Calculated properties

With PBEsol, we obtain for alpha-Nb2C (space group Pnma) ((001)-plane biaxial strain: +0.75%) a cell parameter a of 10.93 Å, a lattice constant b of 3.091 Å, a unit cell dimension c of 4.916 Å, a D_calc of 7.908 g/cc, an average nearest-neighbor distance of 2.170 Å and a distance from carbon to the closest atom in its first coordination shell of 2.169 Å. As measured, unstrained Nb2C (hexagonal) has a density of 7.8 g/cm³ (298 K).